{"compound": "KLaCrO4", "space_group": "Cmcm", "system": "Amm2 order with 78% unlike pairs", "method": "GGA-PBEsol", "remark": "doubtful: it includes the strain energy of another functional's geometry", "energy relative to the ordered I4mm structure [meV/atom]": -2.835}
{"compound": "BaSrTi₂O₆", "space_group": "P4/mmm, #123", "system": "P4/mmm-ordered, unlike-pair fraction 33%", "method": "PET-OMat-S (machine-learned potential)", "remark": "doubtful: the cells may differ in a second way, such as a distortion that only some of them made, so their differences needn't come from the stated change", "energy relative to the ordered I4mm structure [meV/atom]": -1.311}